Calculated properties

r²SCAN on r²SCAN+rVV10 geometries run on adsorbate-free cubic-phase TaN(100) with structural distortion, surface Ta atom (bonded to 5 N, and to O of the adsorbate; level with the adsorbate-free surface's top heavy atom) beside intact adsorbed NO, coverage = 0.65/nm2 (remark: the thin slab distorts; the surface is metastable, as it has a lower form; a bond of the surface opens) finished: Bader charge on Ta in the ground state = 2.31 e, Bader charge of Ta with the core hole (hole charge included) = 1.87 e